{"compound": "non-crystalline In–Ga–Zn oxide with [In]:[Ga]:[Zn] = 1:2:1", "system": "O atom (neighbours Ga at 1.81 Å (which has 4 O), Ga at 1.92 Å (5 O), In at 2.19 Å (6 O); 1.67 Å from the defect) at an O vacancy (charge +2; the missing O was bonded to 3 Ga; nearest metals Ga at 2.0 Å, Ga at 2.1 Å, Ga at 2.2 Å, Zn at 2.7 Å and Zn at 3.1 Å), broadening of 1 eV, energy axis shifted so the ZnO peak matches experiment", "method": "LAK with a full core hole on r²SCAN geometries", "remark": "not checked against measurements; a learned potential made the glass", "O K-edge absorption cross section at the 1st of 3 peaks [Mb]": 1.35, "O K-edge XAS intensity at the top of peak 2 of 3 (as a cross section) [Mb]": 0.62, "absolute height of the 3rd of 3 oxygen K-edge absorption peaks [Mb]": 0.50}
{"compound": "Si3Ge (P-4m2) doped with bismuth to 2.5×10²⁰ cm⁻³ (0.694% of the silicon sites)", "system": "ordered alloy, periodic array of neutral dopants, site beside 2 Si and 2 Ge, at the undoped r2SCAN lattice, site symmetry mm2, no spin-orbit coupling", "method": "LAK on r²SCAN geometries", "remark": "not checked against measurements; another form is close in energy, and other methods may prefer it", "number of conduction-band electrons per donor": 1}
{"compound": "bare amorphous InGaZnO4", "system": "etch step *ZnBr + HBr(g) → *ZnBr-Br + H (on 1 O) (HBr splitting its H-Br bond; once the site has reacted with 1 HBr), at a site with one Zn that starts bonded to O at 1.95, O at 2.03, O at 2.04 and Br at 2.41 Å, 1.16 nm² cell", "method": "transition-state theory on RPBE//r²SCAN+rVV10", "remark": "not checked against measurements; a barrierless path may exist; one patch of a glass that a learned potential made", "log10 of the forward rate per vacant site (s⁻¹) from the gas at a reactant partial pressure of 1 Torr and 600 °C": 1.1}
{"compound": "gas-phase reaction Sr(iPrCp)2 → Sr(iPrCp) + iPrCp", "method": "a collision-limit estimate on ωB97M(2)//PBE0-D3(BJ)", "remark": "not checked against measurements", "upper-limit estimate of log10(k∞ / s⁻¹) at T = 200 °C": -20.2, "upper-limit estimate of log10(k∞ / s⁻¹) at T = 300 °C": -13.0, "upper-limit estimate of log10(k∞ / s⁻¹) at T = 400 °C": -8.0}
{"compound": "molybdenum", "system": "Mg substitutional", "method": "RPBE", "remark": "the same calculation in PBEsol missed its lab check", "diagonal component of the isotropic elastic dipole tensor, P11 = P22 = P33 (positive for lattice expansion) [eV]": 1.7}
{"compound": "amorphous Ga-Zn-O with Ga:Zn = 1:1", "system": "Zn atom (bonded to 4 O; 3.00 Å from the defect) at interstitial H (charge -1; as H on metal; nearest metals Zn at 1.7 Å, Zn at 1.9 Å, Zn at 2.3 Å, Zn at 2.8 Å and Zn at 3.0 Å)", "method": "DFT-r2SCAN", "remark": "not checked against measurements; a learned potential made the glass; usually not the lowest form at this charge; includes a lasting rearrangement of the glass; without the cell's charged background, about 0.2 eV higher per unit of positive charge; with the core hole its sign may differ", "Zn 1s binding energy shift without final-state effects, relative to the Zn average in the defect-free film [eV]": -0.22, "initial-state Zn 1s core-level shift (CLS) from the same atom's binding energy in the pristine structure [eV]": -0.03}
{"compound": "CaIrSi3", "space_group": "I4mm", "system": "r2SCAN structure", "method": "DFT-r2SCAN", "Fermi velocity averaged over the Fermi surface [×10⁵ m/s]": 6.33}
{"compound": "the reaction Al(CH3)3Cl* → Al(CH3)2Cl* + CH3* on Rh(211)", "method": "harmonic transition-state theory on RPBE//rev-vdW-DF2", "remark": "a pose with a barely broken bond is lower", "base-10 logarithm of the forward reaction rate constant in s⁻¹ at 200 °C": 13.0, "base-10 logarithm of the forward reaction rate constant in s⁻¹ at 300 °C": 13.1, "base-10 logarithm of the forward reaction rate constant in s⁻¹ at 400 °C": 13.1}